crystal; space group; system; functional; E_vac − EF [eV]
Co2Pt; Immm; (101) surface; r²SCAN; 5.06